First-principles data

formula & space group & system & theory & remark & result \\
\hline
β-Si3N4 & P63/m & Rh on Si's site, net spin 3 μB at charge -2 and 2 μB at charge -3, in a metastable form at charge -3 & DD-r²SCAN & one charge is never the lowest (negative U) & mass-weighted displacement ΔQ between the charge states (-2/-3) 2.86 amu^½ Å; largest displacement of an atom between the charge states (-2/-3) 0.25 Å \\
monoclinic hafnium oxide & - & Sr_Hf, spin state with total moment 0 μB for defect charge 0 and 1 μB for defect charge -1, metastable form of the defect at charge 0 & HISS & one charge is never the lowest (negative U) & mass-weighted displacement ΔQ between the charge states (0/-1) 5.21 amu^½ Å; largest displacement of an atom between the charge states (0/-1) 0.59 Å \\
diamond cubic Si & Fd-3m & interstitial Nb, net spin 1 μB at charge 0 and 0 μB at charge -1 & HSE06 & - & mass-weighted displacement ΔQ between the charge states (0/-1) 0.98 amu^½ Å; largest displacement of an atom between the charge states (0/-1) 0.06 Å \\
4H-SiC & P63mc & Mg on Si's site next to a vacancy of C, on the hexagonal site of C and the quasi-cubic site of Si, net spin 1 μB at charge -1 and 0 μB at charge -2, in a metastable form at charge -1 & HISS & - & mass-weighted displacement ΔQ between the charge states (-1/-2) 1.30 amu^½ Å; largest displacement of an atom between the charge states (-1/-2) 0.13 Å \\
α-quartz SiO2 & P3221 & Pd on Si's site, net spin 2 μB at charge 0 and 1 μB at charge -1, in a metastable form at charge -1 & HSE06 & the spin is unsure; a lower state was found & mass-weighted displacement ΔQ between the charge states (0/-1) 3.50 amu^½ Å; largest displacement of an atom between the charge states (0/-1) 0.33 Å \\